Simulation summary

compound & space group & case & functional & remark & result \\
\hline
freestanding (0001)-oriented film of wurtzite AlN (P63mc, 10 cation layers thick) & - & (2×2) cell, OH⁻(ads) on the (+) face, H⁺(ads) on the (−) face, 3 of each per 33 Å² & one-shot HSE06 on r2SCAN+rVV10 orbitals and geometries & this method missed its lab check; sensitive to the arrangement of H; the k-mesh can miss a band edge & ionisation energy (from the bulk band edge, polarization's positive face) 7.00 eV; ionisation energy (from the bulk band edge, polarization's negative face) 4.25 eV \\
non-crystalline SiO2 with 4.1 surface OH groups per square nanometer & - & (1-ethyl-1,4-cyclohexadiene)(ethylbenzene)ruthenium adsorbed on a full inhibitor layer of (dimethylamino)trimethylsilane (bound by SiMe3(NMe2) + H* → SiC3H9* + C2H7N; 2.8 per nm²), 1.45 nm² of surface per supercell & HSE06-D3(BJ)//r2SCAN+rVV10 & not checked against measurements; crowded by its periodic images; one patch of a glass that a learned potential made; the slab has a lower form & molecular adsorption energy (negative if bound) -0.71 eV \\
SiH3F adsorbed on CsCl-type RuSi(110) with Ru/Si termination & - & - & r2SCAN+rVV10//rev-vdW-DF2 & the same calculation in rev-vdW-DF2 missed its lab check on binding energies; some starts fell apart, so it may be short-lived & harmonic free energy of adsorption at 10 Pa (200 °C) -0.72 eV; harmonic free energy of adsorption at 10 Pa (300 °C) -0.47 eV; harmonic free energy of adsorption at 10 Pa (400 °C) -0.22 eV \\
aqueous complexation reaction [Au(H2O)2]⁺ + Cl⁻ = [AuCl(H2O)]⁰ + H2O & - & - & r2SCAN-D4/SMD//B3LYP-D4 with 12 explicit outer waters & the same calculation in ωB97M-V/SMD missed its lab check; the method's mean absolute error on like measurements is 1.9 log units & log10 of the binding constant at 25 °C 6.5 \\
bare TiN(100) slab & - & (2,4-dimethylpentadienyl)(ethylcyclopentadienyl)ruthenium adsorbed on a full inhibitor layer of trimethoxy(propyl)silane (bound by Si(nPr)(OMe)3 → SiC5H13O2* + CH3O*; 1.7 per nm²), 1.78 nm² periodic slab, gas held at 10 Pa & transition-state theory on optB88-vdW//r2SCAN+rVV10 & not checked against measurements; its electronic state is in doubt; with estimated vibrations & log10 of the equilibrium fractional coverage by the intact molecule, ignoring reactions (250 °C) -8.0 \\
amorphous In-Ga-Zn oxide (In:Ga:Zn = 2:3:1) & - & O atom (bonded to 1 In, 1 Ga and 2 Zn; 2.89 Å from the defect) at interstitial H (charge -1; as H on metal; nearest metals Zn at 1.6 Å, Ga at 1.9 Å, Zn at 2.3 Å, Ga at 2.8 Å and Ga at 3.0 Å) & LAK on r2SCAN geometries & such values missed their lab check; a learned potential made the glass; usually not the lowest form at this charge & quadrupole coupling C_Q of ¹⁷O 2.93 MHz \\
one tin atom on an unsupported 1H-MoS2 monolayer with a pair of sulfur vacancies stacked directly above one another in the two faces & - & - & r2SCAN+rVV10 & this method missed its lab check & binding energy (at its deepest site, against the free atom, positive if bound) 3.10 eV; energy relative to bulk Sn (at its deepest site) 0.29 eV; energy relative to an adatom on the pristine sheet (at its deepest site) -1.91 eV \\
B3 aluminum arsenide & - & Ta_i & HSE06 hybrid DFT & - & distance from the Ta atom to its nearest neighbour, Al (charge +2) 2.67 Å; distance from the Ta atom to its nearest neighbour, Al (charge +1) 2.56 Å; distance from the Ta atom to its nearest neighbour, Al (charge 0) 2.54 Å \\
the aqueous cleavage of the Si-Si bond of Si(OH)F2-SiH3 (a cluster model of silicon) by water & - & 3 further explicit waters, in pure water, associative path & PBE0-D3(BJ)/SMD//B3LYP-D4 & this method missed its lab check & Gibbs energy of the reactant complex relative to the separated reactants (25 °C) 8.5 kJ/mol; Gibbs energy of the first transition state relative to the separated reactants (Si-O forms and 2 H transfers, 25 °C) 48.4 kJ/mol; Gibbs energy of the intermediate relative to the separated reactants (adduct, 25 °C) 31.0 kJ/mol; Gibbs energy of the second transition state relative to the separated reactants (Si-Si breaks and 3 H transfers, 25 °C) 90.3 kJ/mol; Gibbs energy of the product complex relative to the separated reactants (25 °C) -91.6 kJ/mol \\
amorphous ternary oxide containing indium and zinc in a mole ratio of 1 to 3 & - & Zn atom (bonded to 4 O; 2.52 Å from the defect) at an O vacancy holding one H (charge +1; as H on metal; the missing O was bonded to 4 Zn; nearest metals Zn at 1.7 Å, Zn at 2.0 Å, Zn at 2.4 Å, Zn at 2.6 Å and Zn at 3.4 Å) & r2SCAN meta-GGA & not checked against measurements; a learned potential made the glass; includes a lasting rearrangement of the glass; without the cell's charged background, about 0.2 eV higher per unit of positive charge; with the core hole its sign may differ & initial-state Zn 1s binding-energy shift (relative to its element's mean in the defect-free film) 0.49 eV; initial-state Zn 1s binding-energy shift (relative to the same atom without the defect) 0.57 eV \\
Ru2Si & Pnma & migration of a lattice Si atom into a neighboring V_Si site, hop length 3.25 Å, hop vector (0.4, -0.5, 0.2) in units of the lattice vectors a, b, c & GGA-PBEsol & not checked against measurements & energy barrier 3.39 eV \\
non-crystalline HfO2 carrying 6.7 OH per nm² of surface & - & surface Hf atom (bonded to 6 O, and to N of the adsorbate; 3.0 Å below the adsorbate-free surface's top heavy atom) beside reacted Zr(NMe2)4 (turned into C8H25N4Zr (with H from the slab, on Hf and O)), adsorbate coverage of 0.84 per nm² & r2SCAN on r2SCAN+rVV10 geometries & one small patch, and a learned potential made the glass; other products may be lower & Bader charge of Hf (ground state) 2.65 e; Bader charge of Hf (with the core hole, counting its charge) 2.78 e \\
alpha-gallium nitride & - & Si_Ga–V_Ga, q = 0, S = 1, approximate C1 symmetry & DD-PBE0 on HSE06 geometries & the ground state is unsure & net spin on all the Ga atoms -0.02 electrons; net spin on all the N atoms 2.02 electrons; net spin on all the Si atoms 0.00 electrons \\
elementary step OCCHCO* + * → CHCO* + CO* on Ru(10-11) & - & - & r2SCAN+rVV10//rev-vdW-DF2 & not checked against measurements & reaction energy (each species adsorbed separately) -0.35 eV \\
gaseous CF3CF2CFCF & - & - & ωB97M-V//ωB97X-D3(BJ) & not checked against measurements & adiabatic ionization energy (the cation is rearranged) 7.40 eV \\
bare (110) face of tungsten & - & reaction Mo(CO)6 → Mo(CO)5* + CO* at a full inhibitor layer of benzenethiol (bound by PhSH → C6H5* + S* + ½ H2; 2.0 per nm²), 1.48 nm² periodic slab, gas held at 10 Pa & transition-state theory on rev-vdW-DF2//r2SCAN+rVV10 & not checked against measurements; with estimated vibrations & log10 of the net rate per site in s⁻¹, ignoring competing reactions (150 °C) -10.9; log10 of the net rate per site in s⁻¹, ignoring competing reactions (250 °C) -9.3; log10 of the net rate per site in s⁻¹, ignoring competing reactions (350 °C) -8.2 \\
orthorhombic Hf0.5Zr0.5O2 slab between the (111) surfaces of two TiN electrodes & - & mean line of the regular Zr atoms 3 to 5.5 Å from the metal in the orthorhombic Hf0.5Zr0.5O2 in a stack & PBEsol on r2SCAN geometries & one small model of the interface & standard deviation over atoms of the initial-state Zr 3d shift 0.06 eV \\
bare (111) face of copper & - & RuO4 adsorbed on a full inhibitor layer of hexanethiol (bound by HexSH → C6H13S* + ½ H2; 6.1 per nm²), 1.48 nm² periodic slab, gas held at 10 Pa & transition-state theory on rev-vdW-DF2//r2SCAN+rVV10 & not checked against measurements; the adsorbed precursor has a lower state, perhaps behind a barrier; with estimated vibrations & log10 of the equilibrium fractional coverage by the intact molecule, ignoring reactions (250 °C) -5.8 \\
Co/Si-terminated CoSi2(110) with adsorbed NH3 & - & - & RPBE//rev-vdW-DF2 & the same calculation in rev-vdW-DF2 missed its lab check on binding energies & harmonic free energy of adsorption at 10 Pa (200 °C) 0.50 eV; harmonic free energy of adsorption at 10 Pa (300 °C) 0.72 eV; harmonic free energy of adsorption at 10 Pa (400 °C) 0.93 eV \\
Nb (niobium) & Im-3m & C–vacancy complex, C coordinated by 6 Nb, vacancy formation energy included, C from CH4 releasing H2 & r2SCAN meta-GGA & not checked against measurements & solution energy (without zero-point energy) 2.71 eV; solution energy (with zero-point energy) 2.15 eV \\
gas-phase DI channel e⁻ + SiOI → 2e⁻ + SiI⁺ + O & - & - & B2GP-PLYP-D3(BJ)//ωB97X-D3(BJ) & not checked against measurements & thermochemical threshold energy at 0 K 12.80 eV \\
non-crystalline Al2O3 with 7.2 surface OH groups per square nanometer & - & WCl5 adsorbed on a full inhibitor layer of bis(dimethylamino)dimethylsilane (bound by SiMe2(NMe2)2 + H* → SiC4H12N* + C2H7N; 1.8 per nm²), less one molecule per cell,, 1.11 nm² of surface per supercell & r2SCAN+rVV10 & one patch of a glass that a learned potential made; the slab has a lower form & shortest distance from the molecule's Cl to the surface's H 2.50 Å; shortest distance from the molecule's W to the surface's O 2.11 Å; height of the precursor's W above the undisturbed layer's top heavy atom -0.3 Å; net Bader charge of the adsorbed molecule -0.17 e \\
an O vacancy near the interface of nitrided SiO2 on the polar faces of 4H-SiC & - & 0.9 Å into the amorphous SiO2 from interface 1, the Si face, (0001), of 4H-SiC against nitrided SiO2, at a site bonded to 2 Si & HSE06 hybrid DFT & one site in one model; this method missed its lab check & transition level above valence band of 4H-SiC (+2/0) 0.25 eV; transition level below conduction band of 4H-SiC (+2/0) 2.89 eV; transition level above valence band of amorphous SiO2 (+2/0) 2.80 eV; transition level below conduction band of amorphous SiO2 (+2/0) 4.67 eV \\
reaction Ti(cyclo[CCHCHCHCH])(CH3)2(Cp)* → Ti(CH3)2(Cp)* + cyclo[CCHCHCHCH]* on Si-terminated C54-TiSi2(111) & - & - & harmonic transition-state theory on optB88-vdW//rev-vdW-DF2 & the same calculation in rev-vdW-DF2 missed its lab check on barriers; the surface itself rearranges; the path may rise further; only an estimate, as no saddle converged & log10 of the backward rate constant in s⁻¹ (300 °C, per site at unit coverages) 8.5 \\